Simulation summary

crystal & space group & theory & remark & result \\
\hline
CrVSe4 & Imma & MACE-MPA-0 (machine-learned potential) & without LO-TO splitting & top optical phonon 237 cm-1 \\
In2GaAlO6 & No. 146 & GGA-PBEsol & - & lattice constant a 5.177 Å; lattice constant c 14.05 Å; density 6.451 g/cm³; mean distance to the nearest neighbour 1.964 Å \\